Calculated properties

1. trigonal Pt3Ti3Ge2Si [P3m1]: GGA-PBEsol (remark: without LO-TO splitting) highest zone-center phonon frequency 322 cm-1